Computed values

ordered In0.5Al0.5Se (space group C2/m), at the lattice parameters of InAlS2
functional: hybrid DFT (HSE06)
computed E_gap: 0.00 eV

Al3W2V (space group P4/mmm), on the lattice of Ta3W2V
functional: DFT (LDA)
DOS within ~0.2 eV of EF: 1.208 states/eV per atom
electron spin polarization in an energy window around EF: 18.91 %
largest atomic spin magnetic moment: 0.879 μ_B

Ba2La2O2Se2S (space group C2/m)
functional: hybrid DFT (HSE06)
transverse sound velocity vt of the polycrystalline aggregate: 2.090 km s⁻¹
Debye temperature from elastic constants: 230.7 K

copper (space group Fm-3m), +2% uniaxial deformation along [001], cell otherwise fixed
functional: DFT (r2SCAN)
ρλ perpendicular to the c-axis: 6.666 10⁻¹⁶ Ω m²
out-of-plane (c-axis) ρλ product: 6.628 10⁻¹⁶ Ω m²
E(ε) − E(0): 2.534 meV/atom
uniaxial tensile stress (negative in compression): 3.647 GPa